First-principles data

CuZnF5 [C2/m] was studied in SevenNet-0 (machine-learned potential), where its K0 equals 47 GPa. Within DFT (PBEsol), Nb3Ru4Ge4 [Immm] is found to have a formation enthalpy of -0.29 eV per atom.